Calculated properties

formula; space group; case; theory; average nearest-neighbor distance ⟨d_NN⟩ [angstrom]; film thickness (nucleus to nucleus) [angstrom]; shortest interatomic distance d_min [angstrom]
tetragonal VNiGa; I4mm, tetragonal; (110) facet, t_film = 15.1 Å; r²SCAN; 2.449; 13.71; 2.342
tetragonal Ti₈In; I4/mmm, tetragonal; (100) facet, t_film = 13.3 Å; r²SCAN; 2.832; 11.70; 2.754